DFT results

Ba2Pb3O8 (C2/m) | Meep, on r²SCAN with the gap of HSE06 | extinction ratio of the wire grid at 193 nm 15.7 dB | 193 nm transmittance as a wire-grid polarizer 43 %
HfCu2 (Imma) | DFT (r2SCAN) | net spin moment 0.0 μ_B/atom